* orthorhombic PBr₅ (Pbcm), (010) facet, 8.8-Å-thick slab: MS0 IP 6.39 eV